Within SevenNet-0 (machine-learned potential), HfNi4Ga (space group Cmmm) is found to have a bulk modulus of 179 GPa.
Within PBEsol, B3AlP2As2 (space group R3m) is found to have a bulk modulus of 121 GPa.
Within rVV10, CrGa2Se4 (space group P-3m1) is found to have a bulk modulus of 38 GPa.
Within PET-OMAD-S (machine-learned potential), Sc3S (space group Cmcm) is found to have a bulk modulus of 74 GPa.
LuSnSbO6 (space group P312) was studied in PBEsol, where its bulk modulus equals 156 GPa.
LiIn2AsTe2 (space group I-4m2) was studied in BEEF-vdW, where its bulk modulus equals 30 GPa.
CuCoZnGa (space group F-43m) was studied in MACE-MPA-0 (machine-learned potential), where its bulk modulus equals 141 GPa.
ordered Hf0.5Zr0.5Mo (space group P4/mmm) was studied in PET-OMAD-S (machine-learned potential), where its bulk modulus equals 144 GPa.
Within SevenNet-0 (machine-learned potential), Al5P3NSb (space group R3m) is found to have a bulk modulus of 83 GPa.
Within PET-MAD-S 1.6 (machine-learned potential), K2LiP (space group R3m) (remark: doubtful: it relaxed to a cell whose proportions differ from the given one's by over 8%) is found to have a bulk modulus of 12 GPa.
CoSn2 (space group Fm-3m) was studied in PET-OMAD-S (machine-learned potential), where its bulk modulus equals 102 GPa.
Hf2WN3 (space group I4/mmm) was studied in PBEsol, where its bulk modulus equals 299 GPa.
Within PBEsol, HfMoB2 (space group Amm2) is found to have a bulk modulus of 261 GPa.
Ti2TaWN2 (space group P4mm) was studied in PET-MAD-S 1.6 (machine-learned potential), where its bulk modulus equals 191 GPa.
Within MACE-MPA-0 (machine-learned potential), Cu3VS3Se (space group R3m) is found to have a bulk modulus of 41 GPa.
Within PBEsol, ZrTiMoN3 (space group P312) is found to have a bulk modulus of 297 GPa.